## Li3La2Ni2(010) surface (Cmmm), NM calculation
r²SCAN results
surface energy per unit area: 0.46 J/m²

## Pd5Se2(20-1) surface (C2/c)
r²SCAN results
surface energy per unit area: 0.71 J/m²